First-principles data

[DFT-HSE06] 4H-SiC (P6_3mc), Ga_{Si}-C_{i}, 4H polytype, charge 0, spin 1/2, on the quasi-cubic site of Si, about Cs symmetry, nucleus: Si with 4 C at 1.86 to 1.90 Å, 3.27 Å from the atom with the most spin, mean of 2 alike (remark: rough, as it's sensitive to the k-mesh; the isotropic part lacks core polarization): isotropic hyperfine interaction with the ²⁹Si nucleus = -11.4 MHz, axial spin-dipolar term b of the ²⁹Si A-tensor (A∥ = a_iso + 2b) = -0.17 MHz
[r²SCAN on HSE06 geometries] diamond cubic Si, C_{Si}-In_{Si}, charge 0, spin 1/2, about Cs symmetry, nucleus: Si with 4 Si at 2.36 Å, 3.78 Å from the atom with the most spin, mean of 2 alike, the higher in isotropic coupling's size of 2 such (remark: the cell is far too small for this state; the isotropic part lacks core polarization): isotropic hyperfine interaction with the ²⁹Si nucleus = -5.99 MHz, axial spin-dipolar term b of the ²⁹Si A-tensor (A∥ = a_iso + 2b) = -3.07 MHz
[DFT-HSE06] beta-Si3N4 (P63/m), B on Si's site next to Hf on Si's site, charge 0, spin 1/2, about Cs symmetry, nucleus: Si with 4 N at 1.73 to 1.76 Å, 3.2 Å from the atom with the most spin, mean of 2 alike (remark: the isotropic part lacks core polarization): isotropic hyperfine interaction with the ²⁹Si nucleus = 4.89 MHz, axial spin-dipolar term b of the ²⁹Si A-tensor (A∥ = a_iso + 2b) = -0.60 MHz
[DFT-HSE06] sinoite (Si2N2O), Ni_{Si} center, charge -1, spin 3/2, about C1 symmetry, nucleus: Si with 1 O at 1.63 Å and 3 N at 1.68 to 1.73 Å, 3.0 Å from the atom with the most spin (remark: the isotropic part lacks core polarization): isotropic hyperfine interaction with the ²⁹Si nucleus = 1.45 MHz, axial spin-dipolar term b of the ²⁹Si A-tensor (A∥ = a_iso + 2b) = -0.41 MHz
[PBEsol on HSE06 geometries] HfSiO4 (I4_1/amd), N_{O}-Si_{Hf}, charge 0, spin 1/2, about Cs symmetry, nucleus: Si with 3 O at 1.63 to 1.64 Å and 1 N at 1.78 Å, 1.78 Å from the atom with the most spin (remark: the isotropic part lacks core polarization): isotropic hyperfine interaction with the ²⁹Si nucleus = 29.3 MHz, axial spin-dipolar term b of the ²⁹Si A-tensor (A∥ = a_iso + 2b) = 1.14 MHz
[PBEsol on HSE06 geometries] quartz (SiO2) (P3_221), Hf_{Si}-Cu_{i}, charge 0, spin 1/2, about C1 symmetry, nucleus: Si with 4 O at 1.59 to 1.62 Å, 4.72 Å from the atom with the most spin (remark: this charge is never the stable one; the isotropic part lacks core polarization): isotropic hyperfine interaction with the ²⁹Si nucleus = -8.01 MHz, axial spin-dipolar term b of the ²⁹Si A-tensor (A∥ = a_iso + 2b) = -0.30 MHz
[r²SCAN on HSE06 geometries] zinc-blende Si0.5Ge0.5 (F-43m), Mn_{Si} center, an ordered alloy, charge +1, spin 1, about Td symmetry, nucleus: Si with 4 Ge at 2.40 Å, 7.86 Å from the atom with the most spin, mean of 12 alike (remark: may be spin-contaminated; the isotropic part lacks core polarization): isotropic hyperfine interaction with the ²⁹Si nucleus = 1.46 MHz, axial spin-dipolar term b of the ²⁹Si A-tensor (A∥ = a_iso + 2b) = 0.80 MHz